V_O+N near the a-Al2O3/ZnO(11-20) interface, distance from interface 1 into the ZnO: 0.5 Å | DFT-HSE06 (remark: one site in one model; shallow levels aren't counted; the defect moves or rebonds away from this site; includes a wider rearrangement of the stack; a more oxidized form may be more stable; a charge that is stable in HSE06 wasn't tried in r2SCAN; its depth differs with its charge) | q(E_F = E_VBM), ZnO 5 e | lowest-energy charge state with the Fermi level at the ZnO CBM -1 e